Al<sub>2</sub>O<sub>3</sub> with a Ba<sub>3</sub>Lu overlayer / r2SCAN (remark: a learned potential made the glass; this method failed a lab check: effective work function on HfO₂) / effective work function 3.271 eV
PdIn–InGaP<sub>2</sub>(110) interface / r²SCAN with HSE06 band edges (remark: this method failed a lab check: a barrier's change between two contacts on one III–V crystal; this method failed a lab check: a barrier's change between two nitrides or other such compounds on Si or Ge) / electron barrier 0.99 eV / hole barrier 0.74 eV
interface between DyO<sub>0.91</sub>N<sub>0.39</sub> and 4H-SiC / dielectric-dependent PBE0 (remark: a learned potential made the glass; 4f levels left out) / calculated insulator gap 3.223 eV
interface of Ba<sub>0.5</sub>Ca<sub>0.5</sub>HfO<sub>3</sub> with BiScO<sub>3</sub> grown on LaInO<sub>3</sub>(001) / a dielectric-dependent hybrid+SOC / hole barrier from the first layer into the second -1.139 eV / calculated first layer's gap 6.078 eV / calculated second layer's gap 3.423 eV